First-principles data

Crystal & Symmetry & System & Method & Result \\
\hline
Yb$_{2}$ZnS$_{2}$Te$_{2}$O$_{14}$ & No. 2 & - & DFT (PBEsol) & unit-cell parameter a 5.429 Å; b-axis lattice constant 7.966 Å; length of lattice vector c 8.097 Å \\
TaNi$_{5}$ & No. 65 & Hf incorporated on the Ta sublattice, substituted fraction x = 1/6 & r2SCAN meta-GGA & unit-cell parameter a 3.604 Å; b-axis lattice constant 10.62 Å; length of lattice vector c 3.621 Å; mean dopant–neighbour distance over the 12 closest atoms 2.582 Å; volume change per atom 0.558 % \\
hexagonal YInO$_{3}$ & No. 185 & Dy incorporated on the Y sublattice (site 2 of 2), substituted fraction x = 1/6 & DFT (PBEsol) & unit-cell parameter a 6.270 Å; length of lattice vector c 12.23 Å; mean dopant–neighbour distance over the 7 closest atoms 2.347 Å; volume change per atom 0.084 % \\
TiMnRuSn & No. 216 & Ni incorporated on the Mn sublattice, substituted fraction x = 1/8 & DFT (PBEsol) & unit-cell parameter a 6.145 Å; mean dopant–neighbour distance over the 8 closest atoms 2.674 Å; volume change per atom -0.049 % \\